Computed values

1. one F atom replacing one O atom in a-InGaZnO4 at a reduced density of 5.24 g/cm³, at an O site originally bonded to Zn at 1.86 Å, Zn at 1.89 Å, In at 2.05 Å: r2SCAN (remark: a learned potential made the glass; not checked against measurements; one site in one model) Fermi level, counted upwards from the conduction band minimum, at which the ion takes two electrons and parts into a neutral O vacancy and a distant ion (charge +1) 0.44 eV